formula; symmetry; case; method; remark; defect formation energy [eV]
SrAl; #63; neutral Sr vacancy defect, 32-atom host supercell, Al-rich regime; r2SCAN+SOC; doubtful: it includes the strain energy of another functional's geometry; 0.6
PbBiO₂F; #11; neutral O vacancy defect (next to 1 Bi and 3 Pb), 30-atom supercell, referenced to the pure elements; LDA; doubtful: it includes the strain energy of another functional's geometry; 3.9
Ca2Pd3Bi; R-3m; neutral H interstitial, 24-atom cell, from the pure elements; r2SCAN; -; -0.2
MgCu3Zn9; P-1; neutral Cu vacancy (next to 2 Cu and 8 Zn), 26-atom cell, from the pure elements; PBEsol; -; 0.7
ZnTiNb₂O₈; #3; neutral O vacancy defect (site 3 of 4), 24-atom supercell, referenced to the pure elements; r2SCAN; -; 5.9
GaAl₃AsSb₃; #156; neutral Sb vacancy defect (site 3 of 3), 32-atom supercell, referenced to the pure elements; PET-OMat-S (machine-learned potential); -; 3.0
Ta₄VCrC₄; #166; neutral interstitial H atom, 40-atom supercell, referenced to the pure elements; PBEsol; -; -0.1
Zr₂Ni₂Sn; #136; neutral Sn vacancy defect, 40-atom supercell, referenced to the pure elements; LDA; doubtful: it includes the strain energy of another functional's geometry; 3.7
ZrTiPd₁₄; #123; neutral Pd vacancy defect (site 5 of 5), 32-atom supercell, referenced to the pure elements; MACE-MPA-0 (machine-learned potential); -; 1.6
Sc₁₀Ge₃Te₃; #189; neutral Sc vacancy defect (next to 2 Ge, 10 Sc and 3 Te), 32-atom supercell, referenced to the pure elements; PBEsol; -; 1.9
In₇NP₆; #44; neutral P on the In site (site 4 of 4), 28-atom supercell, referenced to the pure elements; MACE-MPA-0+D3(BJ) (machine-learned potential); -; 1.3
La5In3; C2/c; neutral In vacancy (next to 2 In and 8 La), 32-atom cell, La-rich; PBEsol; -; 0.8
Sc₅PtPd₂; #69; neutral Pd vacancy defect, 32-atom supercell, referenced to the pure elements; PBEsol; doubtful: it relaxed to a cell whose proportions differ from the given one's by over 8%; 1.9
RbScIn₂Cl₆; #146; neutral Sc on the In site (site 2 of 2), 40-atom supercell, referenced to the pure elements; optB88-vdW; doubtful: it includes the strain energy of another functional's geometry; -1.0
NbCuIn₂; #123; neutral In on the Nb site, 32-atom supercell, referenced to the pure elements; r2SCAN; -; 2.4
Hf₃Se₂; -; neutral Hf vacancy defect (8-fold site) in a sheet, 20-atom host supercell, Hf-rich regime; MACE-MPA-0 (machine-learned potential); -; 1.8
KLiPdCl₆; #149; neutral Cl interstitial, 27-atom supercell, referenced to the pure elements; HSE06; doubtful: it includes the strain energy of another functional's geometry; 1.3
In2Ga5As6Sb; R3m; neutral Ga-on-As antisite (site 4 of 6), 42-atom cell, from the pure elements; r2SCAN; -; 2.1
Zr₂CoSi; #26; neutral Si vacancy defect, 32-atom supercell, referenced to the pure elements; r2SCAN; -; 3.2
MgZr2Pd9; P4/mmm; neutral Zr-on-Pd antisite (site 3 of 4), 24-atom cell, from the pure elements; SevenNet-0 (machine-learned potential); -; 1.5
LiFePO4; Cmcm; neutral P-on-Li antisite, 28-atom cell, from the pure elements; r2SCAN; -; 7.5
In₄Al₂N₅As; #8; neutral N vacancy defect (next to 1 Al), 36-atom supercell, referenced to the pure elements; r2SCAN; -; 2.6
WMo₅C₃; #8; neutral Mo vacancy defect (site 4 of 5), 36-atom supercell, referenced to the pure elements; HSE06; doubtful: it includes the strain energy of another functional's geometry; 2.6
VSnS₃Te; #156; neutral S on the Sn site, 24-atom supercell, referenced to the pure elements; LDA; doubtful: it includes the strain energy of another functional's geometry; 2.2
InGa₇As₈; #6; neutral interstitial H atom, 32-atom supercell, referenced to the pure elements; LDA; doubtful: it includes the strain energy of another functional's geometry; 1.3
CsAgF₃; #65; neutral Cs vacancy defect, 30-atom supercell, referenced to the pure elements; PET-MAD-S 1.6 (machine-learned potential); doubtful; 5.5
W₂TiMoTe₈; #1; neutral Te on the W site, 24-atom supercell, referenced to the pure elements; HSE06; doubtful: it includes the strain energy of another functional's geometry; 2.8
TaW₅Mo₂; #139; neutral Mo on the W site (next to 8 W), 32-atom supercell, referenced to the pure elements; r2SCAN; -; 0.0
In₂Ga₃Al₂Sb₇; #44; neutral Al interstitial, 28-atom supercell, referenced to the pure elements; rev-vdW-DF2; doubtful: it includes the strain energy of another functional's geometry; 1.8
Ga₄Al₂N₅P; #8; neutral P on the Ga site (site 4 of 4), 36-atom supercell, referenced to the pure elements; r2SCAN+D4; doubtful: it includes the strain energy of another functional's geometry; 3.9
ZrSHCl; #160; neutral Cl on the S site, 28-atom supercell, referenced to the pure elements; LDA; doubtful: it includes the strain energy of another functional's geometry; 0.6
MgGa₃; #139; neutral Ga vacancy defect (site 1 of 2), 36-atom host supercell, Mg-rich regime; MACE-MPA-0 (machine-learned potential); -; 0.2